First-principles data

We ran B3LYP-D4/C-PCM on the first transition state in the aqueous cleavage of the Si-H bond of SiH2(SiH3)-H (a cluster model of silicon) by OH⁻ with N(CH3)4⁺ (3 further explicit waters, etchant at 1 mol/L, its parts already together, associative path; at this point: Si-O forms) and found that its r(Si–H_leaving) is 1.482 Å, its absolute value of the imaginary frequency is 98 cm-1, its length of the partially formed Si-O bond is 2.342 Å and its forming bond–leaving group bond angle is 80 deg.
We ran ωB97X-D3(BJ) on the ligand redistribution between SiH2(CH3)2 and SiH4 in the gas phase, giving 2 SiH3CH3 and found that its length of the newly formed Si–H bond in the product is 1.49 Å, its Mayer bond order of the product's new silicon–hydrogen bond is 0.95, its length of the newly formed Si–C bond in the product is 1.87 Å, its Mayer bond order of the product's new silicon–carbon bond is 1.10 and its Hirshfeld charge on Si in the product is 0.31 e.
We ran ωB97X-D3(BJ) on the gas-phase insertion SiHCl3 + GeH2 → GeH3SiCl3 and found that its Si···H distance for the cleaved bond in the product is 3.19 Å, its residual Si···H Mayer bond order in the product after cleavage of that bond is 0.00, its length of the newly formed Si–Ge bond in the product is 2.35 Å, its Mayer bond order of the product's new silicon–germanium bond is 0.97, its length of the newly formed Ge–H bond in the product is 1.53 Å and its Mayer bond order of the product's new germanium–hydrogen bond is 0.95.
When the intermediate in the aqueous cleavage of the Si-H bond of Si(SiH3)(SnH3)(OH)-H (a cluster model of SiGeSn) by F⁻ (3 further explicit waters, etchant at 1 mol/L, associative path; at this point: adduct) is calculated with B3LYP-D4/C-PCM, the r(Si–H_leaving) is 1.541 Å, the new Si–F bond length is 1.826 Å and the angle between the newly bound group and the leaving group at the reaction center is 175 deg.
When the second transition state in the aqueous oxidation of the Si-H bond of SiH(SiH3)F-H (a cluster model of silicon) by H2O2 (3 further explicit waters, etchant at 1 mol/L, multistep oxidation; at this point: H-O forms, Si-H breaks, O-O breaks and H transfer) is calculated with B3LYP-D4/C-PCM, the r(Si–H_leaving) is 1.603 Å and the absolute value of the imaginary frequency is 650 cm-1.
When the ligand-exchange pathway from SiHF3 + BH3 to SiH2F2 + BH2F in the gas phase is calculated with ωB97X-D3(BJ), the newly formed Si–H bond distance in product 1 is 1.47 Å, the Mayer bond order between the newly bonded Si and H atoms in the first product is 0.95, the Hirshfeld charge of Si in the first product is 0.53 e, the r_B–F (new bond in product 2) is 1.32 Å, the Mayer bond order of the new B-F bond in the second product is 1.21 and the Hirshfeld charge of the boron atom in the second product is 0.26 e.
When the second transition state in the aqueous cleavage of the Si-H bond of SiH2(SiH3)-H (a cluster model of silicon) by NH2O⁻ (3 further explicit waters, etchant at 1 mol/L, associative path; at this point: Si-H breaks and H transfer) is calculated with B3LYP-D4/C-PCM, the r(Si–H_leaving) is 2.115 Å and the absolute value of the imaginary frequency is 692 cm-1.
When the fifth intermediate in the aqueous cleavage of the Si-H bond of SiH(NH2)2-H (a cluster model of hydrogen-rich nitride or polysilazane) by water (3 further explicit waters, in pure water, associative path; at this point: with the bond broken and a new group on the center) is calculated with B3LYP-D4/C-PCM, the r(Si–H_leaving) is 3.659 Å.
We ran B3LYP-D4/C-PCM on the first transition state in the aqueous oxidation of the Si-H bond of SiH2(GeH3)-H (a cluster model of SiGe) by H2O2 with F⁻ (3 further explicit waters, etchant at 1 mol/L, its parts already together, multistep oxidation; at this point: Si-O forms and 2 H transfers) and found that its r(Si–H_leaving) is 1.527 Å, its absolute value of the imaginary frequency is 179 cm-1, its length of the partially formed Si-O bond is 2.270 Å and its forming bond–leaving group bond angle is 179 deg.
When the gas-phase proton-transfer reaction SiHCl3 + PH3 → PH2SiCl3 + H2 is calculated with ωB97X-D3(BJ), the r(Si–H) of the reacting bond in the first reactant is 1.47 Å, the Si–H Mayer bond order in the first reactant (reacting bond) is 0.94, the Hirshfeld charge of Si in the first reactant is 0.35 e, the length of the hydrogen–phosphorus bond that reacts in the second reactant is 1.42 Å and the BO_Mayer(H–P) of the reacting bond in reactant 2 is 0.98.
We ran B3LYP-D4/C-PCM on the first intermediate in the aqueous cleavage of the Si-H bond of SiH(GeH3)(OH)-H (a cluster model of SiGe) by F⁻ (3 further explicit waters, etchant at 1 mol/L, associative path; at this point: adduct) and found that its r(Si–H_leaving) is 1.490 Å, its new Si–F bond length is 1.852 Å and its angle between the newly bound group and the leaving group at the reaction center is 88 deg.
When gas-phase ligand exchange between Si(CH3)3(N(CH3)2) and GeH4 to give SiH(CH3)2(N(CH3)2) and GeH3CH3 is calculated with ωB97X-D3(BJ), the newly formed Si–H bond distance in product 1 is 1.49 Å, the Mayer bond order between the newly bonded Si and H atoms in the first product is 0.94, the Hirshfeld charge of Si in the first product is 0.39 e, the r_Ge–C (new bond in product 2) is 1.95 Å, the Mayer bond order of the new Ge-C bond in the second product is 1.06 and the Hirshfeld charge of the germanium atom in the second product is 0.28 e.
We ran B3LYP-D4/C-PCM on the second transition state in the aqueous cleavage of the Si-H bond of SiF3-H by acid hydrolysis with H3O⁺ (3 further explicit waters, etchant at 1 mol/L, associative path; at this point: Si-H breaks and H transfer) and found that its r(Si–H_leaving) is 1.707 Å and its absolute value of the imaginary frequency is 459 cm-1.
We ran B3LYP-D4/C-PCM on the second transition state in the aqueous oxidation of the Si-H bond of SiH2(CH3)-H (a cluster model of hydrogen-rich SiC or SiCO) by peracetic acid (3 further explicit waters, etchant at 1 mol/L, multistep oxidation; at this point: H-O forms, Si-H breaks, O-O breaks and H transfer) and found that its r(Si–H_leaving) is 1.573 Å and its absolute value of the imaginary frequency is 661 cm-1.
When the first intermediate in the aqueous cleavage of the Si-H bond of SiH(CH3)2-H (a cluster model of hydrogen-rich SiC or SiCO) by OH⁻ (3 further explicit waters, etchant at 1 mol/L, associative path; at this point: adduct) is calculated with B3LYP-D4/C-PCM, the r(Si–H_leaving) is 1.584 Å, the new Si–O bond length is 2.021 Å and the angle between the newly bound group and the leaving group at the reaction center is 175 deg.